InVTe₃ (P2₁/m, #11)
functional: r²SCAN+rVV10 shifted to the HSE06 gap
calculated energy difference ΔE (absorption onset minus band gap): 0.20 eV
optical absorption edge at 10 μm⁻¹ (direct transitions only): 1.36 eV
α_dir(589 nm): 25 per μm
ideal PCE at 0.5 μm absorber thickness (direct transitions only): 20.7 %

CaIrF6 (C2/m)
functional: r²SCAN shifted to the HSE06 gap
calculated energy difference ΔE (absorption onset minus band gap): 0.04 eV
optical absorption edge at 10 μm⁻¹ (direct transitions only): 3.37 eV
α_dir(589 nm): 0.00 per μm
ideal PCE at 0.5 μm absorber thickness (direct transitions only): 6.6 %

PtSnSe₄ (C2/m, #12)
functional: r²SCAN+rVV10 shifted to the HSE06 gap
calculated energy difference ΔE (absorption onset minus band gap): 0.62 eV
optical absorption edge at 10 μm⁻¹ (direct transitions only): 1.75 eV
α_dir(589 nm): 32 per μm
ideal PCE at 0.5 μm absorber thickness (direct transitions only): 16.0 %

Tl₃MgIn₃Br₈ (R3̄m, #166)
functional: r²SCAN+rVV10 shifted to the HSE06 gap
calculated energy difference ΔE (absorption onset minus band gap): 0.09 eV
optical absorption edge at 10 μm⁻¹ (direct transitions only): 3.24 eV
α_dir(589 nm): 0.00 per μm
ideal PCE at 0.5 μm absorber thickness (direct transitions only): 11.7 %